First-principles data

We ran vdW-DF2 on the CaZn3Ge2 (100) surface in C2/m (7.2 Å thick) and found that its electronic density of states near the Fermi level (within about 0.2 eV) is 0.291 states/eV per atom. When Ag_Au in Sr2CoAuN in P4/mmm (1 out of 6) is calculated with BEEF-vdW, the electronic density of states near the Fermi level (within about 0.4 eV) is 0.459 states/eV per atom. When the BaAuGe2 (001) surface in Cmcm (8.9 Å thick) is calculated with r2SCAN (remark: doubtful), the electronic density of states near the Fermi level (within about 0.2 eV) is 0.493 states/eV per atom. When Mg substituting for Ti (site 2 of 4) in Ti7CuAl6 in P2/m (1 in 14) is calculated with LDA, the electronic density of states near the Fermi level (within about 0.4 eV) is 0.887 states/eV per atom.